{"formula": "V3Sn", "sg": "Cmcm", "xc": "r2SCAN, from the Fermi surface", "average unscreened plasma frequency [eV]": 2.87}
{"formula": "WMoO6", "sg": "Pm", "xc": "r2SCAN+D4", "remark": "without LO-TO splitting", "maximum zone-center phonon frequency (no LO-TO splitting) [cm⁻¹]": 1059}
{"formula": "Li3TlTiSe4", "sg": "R3m", "xc": "r2SCAN", "E_form [eV atom⁻¹]": -1.22}
{"formula": "NaBBr4", "sg": "I-42m", "xc": "r2SCAN", "atomic volume [Å³/atom]": 28.9}
{"formula": "ZnThTeO6", "sg": "P312", "xc": "HSE06", "E_form [eV atom⁻¹]": -2.12}
{"formula": "CuCdTeI", "sg": "P3m1", "xc": "HSE06", "atomic volume [Å³/atom]": 32.6}
{"formula": "TaW3B4", "sg": "Pmm2", "xc": "r2SCAN", "theoretical density [g cm⁻³]": 15.26, "formation energy with respect to competing phases [meV/atom]": 11, "cohesive energy (E_coh) [eV atom⁻¹]": 7.58, "DOS at E_F [per eV per atom]": 0.31}
{"formula": "In2Sn2Te5", "sg": "P-3m1", "xc": "r2SCAN", "spectral bandwidth of optical hyperbolicity [eV]": 0.00, "C* (CIE L*C*h)": 4, "CIELAB L*": 76, "color coordinate a*": -1, "colour coordinate b*": -4, "smallest eigenvalue of the plasma frequency tensor [eV]": 1.26}
{"formula": "CaPb2Cl6", "sg": "P-62m", "xc": "r2SCAN+rVV10", "E_form [eV atom⁻¹]": -1.90}
{"formula": "TlOCl (thallium(III) oxychloride)", "sg": "Pmmn", "xc": "r2SCAN+rVV10", "CBM effective mass [m_0]": 0.28}
{"formula": "Sr3YbS4", "sg": "Pm-3m", "xc": "r2SCAN", "atomic volume [Å³/atom]": 26.3}
{"formula": "KSnCl3", "sg": "P21/m", "xc": "r2SCAN+rVV10", "E_form [eV atom⁻¹]": -1.66}